* CsOsF₆ [R3̄m]: HSE06 (remark: doubtful) directionally averaged hole effective mass (harmonic mean) 7.941 m0
* Sn₂SeTe [Cm], uniaxial [100] strain of -0.5%: rev-vdW-DF2 mean atomic volume 30 Å^3/atom
* Mo₂SnC [R3m]: vdW-DF3-opt2 calculated band gap E_g 0.0 eV
* KCO2H [Cmcm], +1% biaxial strain in the (100) plane: HSE06 calculated direct band gap 6.172 eV, median ħω of optical transitions 14.66 eV, strain energy 0.087 meV atom⁻¹, average in-plane stress (σ_xx + σ_yy)/2 (tensile > 0) 0.325 GPa